ZnCsP (space group P63/mmc, No. 194)
functional: MACE-MPA-0 (machine-learned potential)
lowest optical phonon at the zone centre (negative if imaginary): 40.76 cm⁻¹

KNaNb2O6 (space group Pm)
functional: SG4
calculated smallest direct gap: 2.378 eV